Task: estimate the r2SCAN result for a Zn atom (bonded to 4 O; 3.44 Å from the defect) at an O vacancy (charge +2; the missing O was bonded to 1 Ga and 3 Zn; nearest metals Zn at 2.3 Å, Zn at 2.4 Å, Zn at 2.5 Å, Ga at 3.1 Å and Zn at 3.4 Å) in non-crystalline Ga-Zn oxide of metal composition Ga:Zn = 1:5 (remark: such values missed their lab check; a learned potential made the glass; includes a lasting rearrangement of the glass).
Answer: ⁶⁷Zn quadrupole coupling constant (C_Q) -22.0 MHz and η (EFG) 0.86

Task: estimate the HSE06 on r²SCAN+rVV10 geometries result for zinc-blende-type AlN alloyed with Be and Ti at cation fractions of 16.7% and 16.7%, respectively (unstressed, disorder represented by a single Al32Be8Ti8N48 quasirandom cell) (remark: this method missed its lab check).
Answer: calculated band gap (counting any defect levels) 3.3 eV

Task: estimate the DD-PBE0 on HSE06 geometries result for the Sn–S complex (Sn_Si–S_O) in α-quartz silica (charge +1, spin 1/2, about C1 symmetry, nucleus: Si with 3 O at 1.58 to 1.59 Å and 1 S at 2.17 Å, 2.17 Å from the atom with the most spin).
Answer: spin density integrated over the atom's Voronoi cell 0.000 electrons

Task: estimate the PBEsol (partly with r²SCAN force constants) + T-matrix and Boltzmann transport result for a Mn dopant on a Ga site (Mn_Ga) in β-gallium(III) oxide (space group C2/m) (Ga(oct) site, charge-neutral, spin S = 4/2, N_def = 1×10²⁶ m⁻³) (remark: the same calculation in r2SCAN missed its lab check; leaves out scattering by the defect's spin or reorientation; the longest shear waves are probably too slow).
Answer: avg. phonon-defect scattering rate (ΔM only, f = 1 THz) 0.0041 ns⁻¹

Q: What does r²SCAN with half a core hole give for an O atom (of a hydroxyl; neighbours In at 2.14 Å (which has 5 O), In at 2.37 Å (6 O), In at 2.43 Å (5 O); H at 0.986 Å; 0.99 Å from the defect) at interstitial H (charge +1; as a hydroxyl; nearest metals In at 2.5 Å, In at 2.6 Å, In at 2.8 Å, In at 2.9 Å and Ga at 3.1 Å) in amorphous In-Ga-Zn-O (In:Ga:Zn = 2:3:1) (broadened by 1 eV, energy scale aligned to the experimental peak of ZnO) (remark: not checked against measurements; a learned potential made the glass)?
A: The oxygen K-edge photoabsorption cross section at peak 1 of 2 is 0.82 Mb and the oxygen K-edge photoabsorption cross section at peak 2 of 2 is 1.55 Mb.

Q: What does r2SCAN give for a free-standing 1.08 nm diameter [100] nanowire of ScAl (space group Pm-3m) (16 atoms per repeat, as Al8Sc8, 300 K, current along the wire) (remark: not checked against measurements; magnetic here, unlike the bulk, perhaps spuriously; functionals differ widely on its moments; its moments gain little, and may vanish with more k-points)?
A: The ballistic conductance at E − E_F = -0.2 eV is 9.53 G₀, the ballistic conductance at E − E_F = -0.1 eV is 8.02 G₀, the ballistic conductance at E − E_F = +0.1 eV is 7.23 G₀ and the ballistic conductance at E − E_F = +0.2 eV is 6.61 G₀.

Task: estimate the r²SCAN+rVV10//rev-vdW-DF2 result for the carbon-depositing step CC(O)O* → CO2* + C* on the (100) face of rhodium (remark: the same calculation in rev-vdW-DF2 missed its lab check).
Answer: energy barrier for the surface reaction from the adsorbed initial state 0.37 eV

Q: What does RPBE on r²SCAN geometries give for dissolved Be in HfN (space group Fm-3m) (rich limits set by the pure elements or spontaneous vacancies, ignoring other compounds) (remark: the same calculation in r2SCAN missed its lab check)?
A: The equilibrium activation energy for diffusion by the Hf vacancy mechanism, relative to its most stable site (Hf-rich limit) is 4.29 eV, the activation energy for N-vacancy-mediated diffusion at equilibrium under Hf-rich conditions, referenced to the most stable site is 3.63 eV, the activation energy for Hf-vacancy-mediated diffusion at equilibrium under N-rich conditions, referenced to the most stable site is 2.88 eV and the equilibrium activation energy for diffusion by the N vacancy mechanism, relative to its most stable site (N-rich limit) is 5.29 eV.

Q: What does r²SCAN on r²SCAN+rVV10 geometries give for a C atom (bonded to H and 2 C, and to Zr of the surface; one of 3 alike) of intact adsorbed MgCp2 on bare m-ZrO2(-111) surface (areal coverage of 0.75 per square nanometer) (remark: partly dissociated, with a bond stretched by over 18%)?
A: The net Bader charge of the carbon atom in the ground state is -0.23 e, the QTAIM charge of C in the presence of the core hole, including the hole's charge is -1.31 e, the ΔN_Bader of the adsorbate (core-hole state minus ground state, overestimates charge transfer) is 0.21 and the highest minus lowest initial-state C 1s core-level shift (CLS) among like atoms is 0.24 eV.

Q: What does r²SCAN+rVV10 give for polar orthorhombic (Pca21) Hf0.5Zr0.5O2 with Al on 12.5% of the cation sites and Mo on 6.25% of the cation sites (stress-free, one quasi-random Hf13Zr13Al4Mo2O64 cell)?
A: The density is 7.573 g/cm³ and the effective frequency of the polar phonons is 286 cm^-1.

Task: estimate the rev-vdW-DF2 result for H2O* dissociation into OH* + H* on the Ru(0001) surface at an acac coverage of 2.5 nm⁻² (1.59 nm² cell, acac: acetylacetonate) (remark: this method missed its lab check on clean surfaces' barriers; any barrier to entering the layer is left out).
Answer: transition-state energy relative to the gas-phase reactant -0.04 eV

Task: estimate the HSE06 result for the Ta–Sr complex (Ta_Hf–Sr_Hf) in ferroelectric orthorhombic hafnia (most stable geometry for each charge state) (remark: the supercell may bias an open shell's anisotropy; not checked against measurements).
Answer: (-1/-2) charge transition level above the VBM at -1.5% hydrostatic volume change 5.032 eV, (-1/-2) charge transition level above the VBM at +1.5% hydrostatic volume change 4.934 eV, ε(-1/-2) − E_VBM at -2% biaxial (001) strain 5.026 eV, ε(-1/-2) − E_VBM at +2% biaxial (001) strain 4.955 eV, ε(-1/-2) − E_VBM under [100] uniaxial stress at -1% strain 4.950 eV and ε(-1/-2) − E_VBM under [100] uniaxial stress at +1% strain 5.005 eV